DFT results

With DFT-r2SCAN, we obtain for the (100) surface of CrP2 (C2/m) (ending in P over P and Cr) an outer atoms move out from slab middle (P) of -0.13 Å. Calculations on a barium-site vacancy (V(Ba)) in Ruddlesden–Popper Ba3Sn2O7 (site 4e, (x, y, z) = (0, 0, 0.19), μ limit with the lowest defect E_form) with r2SCAN with HSE06 band edges (remark: further charges may be stable) yield a formation energy with Fermi level at valence band top (charge +2) of 3.89 eV, a formation energy with Fermi level at valence band top (charge 0) of 5.09 eV, a formation energy with Fermi level at valence band top (charge -1) of 5.14 eV and a formation energy with Fermi level at valence band top (charge -2) of 6.24 eV. With r2SCAN+rVV10 with HSE06 band edges, we obtain for a fluorine-for-tellurium substitution (F(Te)) in In2TeSe2 (I41md) a zero phonon line (electron capture at charge 0) of 1.30 eV and a relaxation energy (electron capture at charge 0) of 1.32 eV. With DD-RSH-CAM, we obtain for As vacancy in Ga7AlAs8 (F-43m) (site 16e at 0.88 0.88 0.88) (remark: further charges may be stable) a transition level above valence band (+3/+1) of 0.16 eV, a transition level below conduction band (+3/+1) of 1.48 eV, a transition level above valence band (+1/-1) of 0.92 eV, a transition level below conduction band (+1/-1) of 0.72 eV, a transition level above valence band (-1/-3) of 1.53 eV and a transition level below conduction band (-1/-3) of 0.11 eV. With DFT-HSE06, we obtain for an aluminum–calcium defect pair (Al(Hf)–Ca(Hf)) in monoclinic hafnium oxide (P21/c) (remark: the host may rearrange around Al_Hf–Ca_Hf(0); the host may rearrange around Ca_Hf(0)) a binding energy (positive if they attract) (Al_Hf(0) + Ca_Hf(0) → Al_Hf–Ca_Hf(0)) of 1.18 eV. Calculations on a dilute Te solute in ScGe (scandium monogermanide) (Cmcm) with DFT-r2SCAN (remark: it replaces Ge) yield a heat of solution at saturation of 1.71 eV and a change of volume of 10.2 Å³ per solute atom. Calculations on the (101) facet of magnesium zinc oxide MgZn2O3 (Cc) (terminated by MgZn2O3 over MgZn2O3, from the bulk band edges) with DFT-r2SCAN yield an ionization potential of 6.02 eV. With r2SCAN+rVV10, we obtain for the (100) surface of C13H14Cl2N2Zn (P21/m) (ending in Cl (out of C2Cl) over Cl, ZnH2, 2 H, C2H2, N2H2, 2 C (out of C2Cl) and 2 H) a surface energy of 0.18 J/m2. Calculations on a (100)-oriented Heusler ScPt2In surface (terminated by a half-occupied layer of Pt over ScIn) with DFT-r2SCAN yield a tensile surface stress averaged over directions of 1.5 N/m. Calculations on a (111)-oriented cubic silicon diphosphide surface (terminated by P over 4 Si) with DFT-r2SCAN yield a work function of 4.54 eV. With DFT-HSE06, we obtain for an oxygen-site vacancy (V(O)) in barium strontium oxide BaSr2O3 (P-3m1) (Wyckoff position 2d (1/3, 2/3, 0.82)) (remark: further charges may be stable) a transition level above valence band (+2/+1) of 2.44 eV, a transition level below conduction band (+2/+1) of 1.72 eV, a transition level above valence band (+1/0) of 3.96 eV and a transition level below conduction band (+1/0) of 0.20 eV. With r2SCAN+rVV10, we obtain for the (101) surface of Rb2MoS4 (Pnma) (ending in Rb over 2 S, S, Mo, Rb, RbS2 and S, from the bulk band edges) an ionization potential of 5.16 eV. With DFT-HSE06, we obtain for Eu on Ca's site in rock-salt CaSe (Fm-3m) a transition level above valence band (+1/0) of 0.69 eV and a transition level below conduction band (+1/0) of 2.27 eV. With DFT-r2SCAN, we obtain for the (001) facet of tungsten cobalt phosphide WCoP (Pnma) (terminated by W over P) a work function of 4.34 eV. Calculations on a (001)-oriented MgTi2O2(PO4)2 surface (P21/c) (terminated by Ti over 2 O, from the bulk band edges) with DFT-HSE06 yield an ionization potential of 7.95 eV. Calculations on the (100) facet of thallium cadmium tin telluride Tl2CdSnTe4 (I-42m) (terminated by 2 Te over Tl2CdSn, from the bulk band edges) with r2SCAN+rVV10 yield an electron affinity of 4.80 eV. With r2SCAN with HSE06 band edges, we obtain for a nitrogen-for-selenium substitution (N(Se)) in Mg2GeSe4 (Pnma) (growth environment most conducive to this defect, lattice site 4c (0.07, 0.25, 0.75)) (remark: further charges may be stable) a formation energy with Fermi level at valence band top (charge 0) of 2.94 eV and a formation energy with Fermi level at valence band top (charge -1) of 3.55 eV. Calculations on a self-trapped electron in AcCl3 (actinium chloride) (P63/m) with r2SCAN+rVV10 yield a trapping energy of 0.11 eV, a level below conduction band of 1.10 eV and a distortion energy of 0.99 eV. Calculations on the (101) surface of CaRhIn4 (Pmma) (ending in half a plane of In over Ca) with DFT-r2SCAN yield a work function of 3.87 eV. With DFT-HSE06, we obtain for a nitrogen-for-oxygen substitution (N(O)) in Sn3GeO8 (Immm) (Wyckoff position 4h (0, 0.2, 0.5)) a transition level above valence band (+3/+2) of 0.29 eV, a transition level below conduction band (+3/+2) of 2.60 eV, a transition level above valence band (0/-1) of 2.24 eV and a transition level below conduction band (0/-1) of 0.66 eV. Calculations on an aluminum-site vacancy (V(Al)) in α-aluminum fluoride with r2SCAN with HSE06 band edges yield an emission width at 300 K (electron capture at charge -2) of 0.96 eV. Calculations on a (010)-oriented RhSiTe surface (P21/c) (terminated by Si over Te, from the bulk band edges) with DFT-HSE06 yield an electron affinity of 4.58 eV. Calculations on the (001) surface of SrLu2O4 (Pnma) (ending in O over O and Sr, from the bulk band edges) with DFT-HSE06 yield an electron affinity of 0.91 eV. Calculations on a carbon-for-antimony substitution (C(Sb)) in CuAu-I-type Ga2SbAs with r2SCAN+rVV10 with HSE06 band edges yield a transition level above valence band (0/-1) of 0.02 eV and a transition level below conduction band (0/-1) of 0.64 eV.